First-principles data

When a neutral Ta atom interacting with a neutral Hg atom in vacuum (lowest electronic state found, head-on collision, by centre-of-mass energy) is calculated with scalar-relativistic MP2 (remark: not checked against measurements; lacks spin-orbit coupling, which matters here; less sure, as one determinant describes the pair poorly), the closest-approach distance at 3 eV is 2.090 Å and the closest-approach distance at 10 eV is 1.814 Å. We ran scalar-relativistic CCSD(T) on a neutral Tc atom interacting with a neutral Pb atom in vacuum (lowest electronic state found, head-on collision, by centre-of-mass energy) (remark: not checked against measurements; lacks spin-orbit coupling, which matters here; less sure, as one determinant describes the pair poorly) and found that its closest-approach distance at 1 eV is 2.081 Å, its closest-approach distance at 3 eV is 1.984 Å and its closest-approach distance at 30 eV is 1.557 Å. When a neutral Os atom interacting with a neutral Ir atom in vacuum (lowest electronic state found, head-on collision, by centre-of-mass energy) is calculated with scalar-relativistic PBE0 (remark: not checked against measurements; lacks spin-orbit coupling, which matters here), the closest-approach distance at 1 eV is 1.771 Å, the closest-approach distance at 3 eV is 1.714 Å, the closest-approach distance at 10 eV is 1.594 Å, the closest-approach distance at 30 eV is 1.433 Å and the closest-approach distance at 100 eV is 1.215 Å. We ran scalar-relativistic CCSD(T) on an isolated pair of neutral Al and Os atoms (lowest electronic state found, head-on collision, by centre-of-mass energy) (remark: not checked against measurements; lacks spin-orbit coupling, which matters here; a point of its curve is missing) and found that its closest-approach distance at 1 eV is 1.786 Å, its closest-approach distance at 3 eV is 1.698 Å and its closest-approach distance at 10 eV is 1.529 Å. We ran scalar-relativistic CCSD(T) on a neutral Tc atom interacting with a neutral Re atom in vacuum (lowest electronic state found, head-on collision, by centre-of-mass energy) (remark: not checked against measurements; lacks spin-orbit coupling, which matters here) and found that its closest-approach distance at 30 eV is 1.374 Å.